First-principles data

crystal, space group, case, functional, remark, total magnetic moment per atom [μB per atom]
Fe3Mn2, Fmmm, pressurized to 12 GPa, HSE12s, doubtful: it relaxed to a cell whose proportions differ from the given one's by over 8%, 3.56